DFT results

crystal	case	functional	remark	result
wurtzite-structure GaN with 8.33% of its cation sites occupied by Gd	(0001) film, -1% biaxial strain, one Ga₄₄Gd₄N₄₈ SQS, single-domain	r2SCAN meta-GGA	not checked against measurements	stiffness matrix element C11 330 GPa; stiffness matrix element C12 143 GPa; stiffness matrix element C13 110 GPa; stiffness matrix element C33 349 GPa; stiffness matrix element C44 83 GPa
Zn/Ta co-substituted wurtzite AlN with cation-site fractions of 16.7% Zn and 8.33% Ta	zero pressure, one Al₃₆Zn₈Ta₄N₄₈ SQS, single-domain state	r²SCAN+rVV10	not checked against measurements	stiffness matrix element C11 349 GPa; stiffness matrix element C12 139 GPa; stiffness matrix element C13 113 GPa; stiffness matrix element C33 324 GPa; stiffness matrix element C44 100 GPa
wurtzite-structure AlN with 8.33% of its cation sites occupied by Lu	(0001) film, -2% biaxial strain, one Al₄₄Lu₄N₄₈ SQS, single-domain	r²SCAN+rVV10	not checked against measurements	stiffness matrix element C11 399 GPa; stiffness matrix element C12 167 GPa; stiffness matrix element C13 123 GPa; stiffness matrix element C33 382 GPa; stiffness matrix element C44 102 GPa
wurtzite Al0.67Sc0.33N with Ti on 6.25% of the cation sites and compensating vacancies on 2.08% of the cation sites	stress-free, one quasi-random Al28Sc16Ti3N48 cell, single domain	r²SCAN+rVV10	not checked against measurements	stiffness matrix element C11 298 GPa; stiffness matrix element C12 160 GPa; stiffness matrix element C13 134 GPa; stiffness matrix element C33 169 GPa; stiffness matrix element C44 113 GPa
wurtzite Al0.67Sc0.33N with Ca on 4.17% of the cation sites and Si on 4.17% of the cation sites	stress-free, one quasi-random Al28Sc16Si2Ca2N48 cell, single domain	r2SCAN meta-GGA	not checked against measurements	stiffness matrix element C11 289 GPa; stiffness matrix element C12 140 GPa; stiffness matrix element C13 129 GPa; stiffness matrix element C33 209 GPa; stiffness matrix element C44 94 GPa
cation-codoped polar orthorhombic ZrO₂ containing Sc (12.5% of cation sites) and Ta (12.5% of cation sites)	σ = 0, Zr₂₄Sc₄Ta₄O₆₄ SQS (one configuration), monodomain, direction 1 = longest axis, direction 3 = +P defined from the fluorite structure	r2SCAN meta-GGA	not checked against measurements	stiffness matrix element C11 324 GPa; stiffness matrix element C22 379 GPa; stiffness matrix element C33 373 GPa; stiffness matrix element C23 121 GPa; stiffness matrix element C13 88 GPa; stiffness matrix element C12 121 GPa
wurtzite GaN with Li on 8.33% of the cation sites and Si on 16.7% of the cation sites	stress-free, one quasi-random Ga36Si8Li4N48 cell, single domain	HSE06 hybrid DFT	not checked against measurements	stiffness matrix element C11 348 GPa; stiffness matrix element C12 122 GPa; stiffness matrix element C13 90 GPa; stiffness matrix element C33 382 GPa; stiffness matrix element C44 99 GPa
polar o-ZrO₂ co-doped with cation-site Gd (6.25%) and anion-site F (3.12%)	σ = 0, Zr₃₀Gd₂O₆₂F₂ SQS (one configuration), monodomain, direction 1 = longest axis, direction 3 = +P defined from the fluorite structure	HSE06 hybrid DFT	not checked against measurements	stiffness matrix element C11 328 GPa; stiffness matrix element C22 389 GPa; stiffness matrix element C33 387 GPa; stiffness matrix element C23 130 GPa; stiffness matrix element C13 98 GPa; stiffness matrix element C12 129 GPa